Calculated properties

A15 Mo3Ge, Pd at the Ge position (Pd_Ge), substituted fraction x = 1/8
functional: DFT-HSE06
electronic density of states near the Fermi level (within about 0.4 eV): 0.398 states/eV per atom

Pt3AuZn4 (P4/mmm, no. 123)
functional: r2SCAN+rVV10
electronic density of states near the Fermi level (within about 0.4 eV): 0.232 states/eV per atom